Task: estimate the PBE0-D3(BJ) result for gaseous Zn(OiPr)2.
Answer: Zn-O distance (centre to ligand) 1.759 Å, intrinsic atomic orbital charge on the central Zn 1.40 e and Bader charge on the central Zn 1.21 e

Q: What does r²SCAN+rVV10 give for the etch step (*O)2SiF(OH) + H2O(g) → (*O)SiF(OH)2 + *OH (H2O breaking the Si-O back bond) on α-quartz SiO2(0001) with 9.7 Q2 silanols (OH groups) per nm² (1.44 nm² surface cell) (remark: this method missed its lab check on barriers; a higher saddle may lie on the way)?
A: The activation barrier (from the adsorbed state) is 1.55 eV, the transition-state energy (relative to the separated reactants) is 0.98 eV and the reverse barrier is 1.10 eV.

Q: What does r²SCAN give for Zr incorporated on the Hf sublattice (ZrHf) in m-hafnia (electrically neutral)?
A: The distance from Zr to O (the nearest O) is 2.05 Å, the stretching force constant between Zr and O (the nearest O) is 7.3 eV/Å², the distance from Zr to O (the 2nd nearest O) is 2.06 Å, the stretching force constant between Zr and O (the 2nd nearest O) is 6.5 eV/Å², the distance from Zr to O (the 3rd nearest O) is 2.15 Å and the stretching force constant between Zr and O (the 3rd nearest O) is 4.2 eV/Å².

Q: What does transition-state theory on rev-vdW-DF2//r²SCAN+rVV10 give for the reaction OH* + Hacac → acac* + H2O (Hacac = acetylacetone (enol)) on β-Si3N4(0001) with 6.0 OH/nm² and 6.0 NH/nm² (1.50 nm² supercell, gas pressure 10 Pa) (remark: this method missed its lab check on sticking probabilities; the slab has a lower form)?
A: The log10 of the net rate per site in s⁻¹, ignoring competing reactions (150 °C) is -18.3, the log10 of the net rate per site in s⁻¹, ignoring competing reactions (250 °C) is -15.1, the log10 of the net rate per site in s⁻¹, ignoring competing reactions (350 °C) is -12.9 and the log10 of the net rate per site in s⁻¹, ignoring competing reactions (450 °C) is -11.2.